clean Co(0001) surface, surface Co atom (bonded to 9 Co, and to Cl of the adsorbate; level with the adsorbate-free surface's top heavy atom; one of 9 alike) beside the adsorbed product of the step MoCl3* → MoCl2* + Cl* (earlier: MoCl5 dissociates at its bond to Cl, then the fragment gives Cl to the face), at a coverage of 1.19/nm²
functional: r2SCAN on r2SCAN+rVV10 geometries
remark: the product may have lower forms
ground-state partial charge on Co from Bader analysis: 0.16 e
final-state partial charge on Co from Bader analysis, including the charge of the core hole: 0.02 e
ground-state μ$_{spin}$(Co): 1.89 Bohr magnetons
local spin moment of Co in the presence of the core hole: 0.53 Bohr magnetons
highest minus lowest initial-state Co 2p3/2 core-level shift (CLS) among like atoms: 0.11 eV